{"formula": "W2MoNbS8", "sg": "P3m1, #156", "xc": "PBE+D3(BJ)", "volume [Å³/atom]": 17.6}